With HSE06 hybrid DFT, we obtain for Sr2TiTa2MoO12 (space group P3, No. 143) an E_f of -2.90 eV atom⁻¹.
Calculations on barium cadmium titanium oxide (BaCdTi2O6) (space group Fm-3m, No. 225) with HSE06 hybrid DFT yield an ε∞ of 5.76, a frequency of the lowest Γ-point optical mode of -226 cm-1 and a maximum zone-center phonon frequency with LO-TO splitting of 839 cm-1.
With r2SCAN+U, we obtain for niobium vanadium oxide (NbVO5) (space group Cc, No. 9) a static dielectric constant ε0 of 24.2.
Calculations on ilmenite-type ZnSnO3 (space group R-3) with r2SCAN+rVV10 yield a modulus of rigidity of 52 GPa and a Young's modulus of 143 GPa.